HSE06@PBE predicts that Ca1 Mg1 O8 Pt3 (R3m, No. 160) has a theoretical smallest direct gap of 3.265 eV.
WC gives Cs2 I6 Pd1 (I4/mmm, No. 139) (+1% biaxial strain in the (001) plane, other dimensions held) a theoretical smallest direct gap of 0.527 eV.